With PBEsol on r2SCAN geometries, we obtain for an extra Ge atom in amorphous W2C (relaxed from the largest voids, mean over sites) (remark: the same calculation in r2SCAN missed its lab check; a learned potential made the glass; an estimate, as the glass settled further at some sites; single hops understate the barrier to diffusion) an E_sol(TS) of the lowest-barrier hop, ref. bulk Ge of 3.16 eV.
Calculations on the transition-state structure for O diffusing into the W(110) slab (10.5 oxygen atoms per square nanometre adsorbed (6 per cell), the most weakly bound one between its most stable site up to 2.15 Å deep and its most stable site 2.15 to 4.3 Å deep, the others staying on the surface) with rev-vdW-DF2 yield a perpendicular height of oxygen measured from the outermost atoms of the clean surface of -2.33 Å, a minimum O–W interatomic distance of 1.95 Å, a nearest-neighbor O–O distance between this atom and the rest of the layer of 4.01 Å and a Bader effective charge of O of -1.25 e.
With DD-r2SCAN, we obtain for Cd on Ga's site next to interstitial F in wurtzite GaN (P63mc) (in its lowest form at each charge) (remark: the pair may not be bound; not checked against measurements) an E(2−/1−) - E_VBM of 1.52 eV, a pressure coefficient of the energy separation from the VBM up to the (-1/-2) level of 4 meV/GPa and a pressure dependence of the (-1/-2) level depth below EC, d(EC − ET)/dP of 33 meV/GPa.
Calculations on K on Mg's site in MgZnO2 (Pmc21) (an ordered alloy) with hybrid DFT (HSE06) (remark: a further charge may be stable; not checked against measurements) yield a most positive thermodynamically stable charge state of 1 e and a lowest stable charge state of -1 e.
With ωB97M-V/C-PCM//B3LYP-D4, we obtain for aqueous Si-Si bond cleavage of SiH₂-Si by HF₂⁻ plus NH₄⁺, ten-atom silicon cage capped with H, edge site, as on the (100) face (cluster model) (reactants plus 3 explicit H2O, preformed etchant complex conc. 1 M, associative mechanism) (remark: this method missed its lab check; no saddle was found, so a constrained structure stands in for it) a Gibbs free energy ΔG at 25 °C of the second transition state, in which the Si–Si bond breaks, referenced to infinitely separated reactants of 106.2 kJ mol⁻¹.
With transition-state theory with Eckart tunneling on PW6B95-D3(BJ)//ωB97X-D3(BJ) (ωB97X-V for some structures), we obtain for the gas-phase ligand exchange RuCl2(CO)3 + Al(CH3)3 → Ru(CH3)Cl(CO)3 + Al(CH3)2Cl (remark: not checked against measurements; in ωB97M-V at 300 °C it's limited by collisions, so only an upper bound; overstated, as the saddle lies below the reactants; the pair may be trapped as a complex) a log10 of the high-pressure-limit rate constant (cm³ molecule⁻¹ s⁻¹) at 100 °C of -9.5, a log10 of the high-pressure-limit rate constant (cm³ molecule⁻¹ s⁻¹) at 200 °C of -9.5, a log10 of the high-pressure-limit rate constant (cm³ molecule⁻¹ s⁻¹) at 300 °C of -9.4 and a log10 of the high-pressure-limit rate constant (cm³ molecule⁻¹ s⁻¹) at 400 °C of -9.5.
Calculations on the reaction MoH2Cp2* → MoHCp2* + H* on Si-terminated tetragonal MoSi2(112) precovered with 4.8 CH3 per nm² (1.65 nm² cell) with harmonic transition-state theory on r2SCAN+rVV10//rev-vdW-DF2 (remark: the same calculation in rev-vdW-DF2 missed its lab check on clean surfaces' barriers; the surface itself rearranges; the layer rearranges into a higher form than its reference, and a lower one may exist; may be too fast, as any rise to the separated fragments isn't counted) yield a 200 °C forward rate constant, log10(k/s⁻¹) of 4.6, a 300 °C forward rate constant, log10(k/s⁻¹) of 5.9, a 400 °C forward rate constant, log10(k/s⁻¹) of 6.9 and a log10 of the probability of reaction per impinging gas molecule at 300 °C, provided the layer does not block it of -7.3.
With r2SCAN with HSE06 band edges, we obtain for Ru on Bi's site in Aurivillius-phase SrBi2Ta2O9 (Cmc21) (remark: less sure for a partly filled d or f shell; an unsure finite-size correction; the carriers may be the host's own; a charge may not be stable; the host's gap is unsure) an E(4+/5+) - E_VBM of 0.60 eV and an E_CBM - E(4+/5+) of 3.17 eV.
With r2SCAN ΔSCF on r2SCAN+rVV10 geometries, we obtain for an O atom (in C4H10AlO3; bonded to O and C; accepting an H bond from O) of the adsorbed product of the step O-AlEt2* + O3 → O-AlEt(CH2CH2-OOOH)* (earlier: AlEt3 monomer binds at O-H and loses Et as C2H6) on (101) surface of α-cristobalite SiO₂ with a single-silanol density of 4.9 nm⁻² (adsorbed at a surface density of 0.61 × 10¹⁴ per cm²) (remark: not checked against measurements; the product may have lower forms) an initial-state part of the O 1s XPS chemical shift relative to oxygen bonded to one neighboring oxygen in O₃ vapor of -1.15 eV.
Calculations on the Crᵢ defect in B-niobium pentoxide with hybrid DFT (HSE06) (remark: a lower state may be missing; less sure for a partly filled d or f shell; an unsure finite-size correction; the host's gap is unsure; this method missed its lab check) yield an E(5+/6+) - E_VBM of 0.39 eV and an E_CBM - E(5+/6+) of 3.69 eV.
With DLPNO-CCSD(T)/CBS//B3LYP-D4 plus ωB97M-V/SMD solvation, we obtain for splitting of Si(OH)F₂–CH₃ (a cluster mimicking low-k organosilica) at the Si–C bond by HF and H₃O⁺ acting together in water (extra explicit H2O: 3, etchant: 1 mol/L, preassociated, mechanism: associative, path: alternative to lowest found) (remark: this method missed its lab check) a ΔG‡ at 25 °C (maximum rise in G from the reactants or any prior minimum) of 159.4 kJ mol⁻¹.
Calculations on the gas-phase dissociative ionization e⁻ + GaF3(NCMe) → GaF3 + MeCN⁺ + 2 e⁻ (NCMe: acetonitrile) with CCSD(T)//ωB97X-D3(BJ) (remark: not checked against measurements) yield a thermochemical threshold Eth(0 K) of 13.32 eV.
With r2SCAN+rVV10, we obtain for a single O atom on a freestanding 1H-WSe₂ monolayer with one Se vacancy in the top surface (at the TS for diffusion through the layer) (remark: the highest hop lies on one face, not in the crossing) a total magnetic moment μ_tot (spin contribution) of 0.00 μB.
With r2SCAN+rVV10, we obtain for magnesium- and titanium-codoped wurtzite GaN, with 8.33% and 8.33% of cation sites occupied, respectively ((0001) thin film, +2% epitaxial strain, one Ga₄₀Mg₄Ti₄N₄₈ SQS supercell, lowest unconstrained path found for ferroelectric switching of 48 f.u.) a volume per cation at the transition state of 23.91 Å^3, a ratio of lattice constants c/a at the transition state of 1.582 and a theoretical energy band gap (at the transition state) of 2.00 eV.
With r2SCAN with a full core hole, we obtain for an O atom (of a hydroxyl; neighbours Zn at 2.10 Å (which has 4 O), In at 2.17 Å (5 O), In at 2.65 Å (6 O); H at 0.974 Å; 0.97 Å from the defect) at interstitial H (charge +1; as a hydroxyl; nearest metals Ga at 2.4 Å, Zn at 2.5 Å, In at 2.6 Å, In at 3.1 Å and Zn at 3.1 Å) in amorphous InGaZnO4 (cooled at 3 K/ps) (1 eV broadening, energy scale calibrated to ZnO's measured peak) (remark: such values missed their lab check; a learned potential made the glass) an E_onset (O K-edge, σ = 0.25 Mb) of 533.54 eV, a normalized first moment of the O K-edge XAS spectrum over 528–548 eV of 539.22 eV, a photon energy of the 1st of 3 absorption maxima at the oxygen K edge of 535.9 eV, an O K-edge photoabsorption peak location (no. 2 of 3) of 539.2 eV and a photon energy at the 3rd of 3 O K-edge absorption maxima of 546.7 eV.
Calculations on Mg at the Σ7 (0001) twist grain boundary in hcp Ru (substituting for Ru 3.2 Å from the boundary plane, one solute atom per 1.33 nm²) with DFT (r2SCAN) (remark: this method missed its lab check) yield an impurity segregation energy with respect to the substitutional position in bulk Ru (negative = attractive) of 0.09 eV.